DFT results

Compound  Case  Functional  Remark  Stable charge with the Fermi level at the VBM of amorphous In2O3 [e]  Stable charge with the Fermi level at the CBM of amorphous In2O3 [e]
defect complex of an oxygen vacancy and an added sulfur atom near the a-HfO2/a-In2O3 heterointerface  0.6 Å into the amorphous In2O3 from interface 1  TASK  one site in one model; shallow levels aren't counted; the passivant doesn't stay bonded at the defect  4  0.00